With PET-OMat-S (machine-learned potential), we obtain for AlAgCo (P3m1, #156) a formation energy from the elements of 0.06 eV per atom. With MACE-MPA-0 (machine-learned potential), we obtain for RuCd2Al (Pm) an average volume per atom of 19.9 Å^3/atom.